Simulation summary

We ran RPA@r²SCAN on W4SiC3 [Fmm2, no. 42] and found that its WC–WSi mixing energy (P-6m2 endmembers as reference) is 363.3 meV per atom.
We ran PBEsol on Y2PbSnO6 [R-3, no. 148] and found that its ΔH_f is -2.46 eV per atom.
We ran OFR2 on A15 V3Au [Pm-3n, no. 223] (remark: doubtful: the average over energy may be far from the value at the Fermi level itself, and can even change the other way) and found that its density of states within about 0.2 eV of the Fermi energy is 1.701 states/eV per atom.
We ran PET-OMAD-S+D3(BJ) (machine-learned potential) on Ga3AlPAs3 [Amm2] (+1.5% biaxial strain in the (001) plane) and found that its cell volume per atom is 21.7 Å3/atom.
We ran HSE06 on GaAl3NAs3 [R3m, no. 160] and found that its density of states within about 0.2 eV of the Fermi energy is 0.034 states/eV per atom.
When Cd6MgS7 [R3m] is calculated with rev-vdW-DF2, the ΔH_f is -0.85 eV per atom.
When RbCrS2 [R3m, no. 160] is calculated with MS-PBEl, the net magnetization is 0.75 μB/atom.
When delta′-NbN [P63/mmc, no. 194] (+1.6% axial strain in the [0001] direction) is calculated with PBEsol, the ρλ figure of merit for basal-plane transport is 26.45 10⁻¹⁶ Ω m², the ρλ figure of merit for c-axis transport is 18.13 10⁻¹⁶ Ω m², the strain energy E_s is 4.705 meV per atom and the axial stress under uniaxial loading (tensile positive) is 9.056 GPa.